According to DFT-r2SCAN, Mg2Al2Ge2O9 in P-3c1 has a shear modulus of 108 GPa and a Young's modulus of 274 GPa.

At the DFT-r2SCAN level, Sr8NiFe6RhO24 in P4/mmm shows a shear modulus of 93 GPa and a Young's modulus of 233 GPa.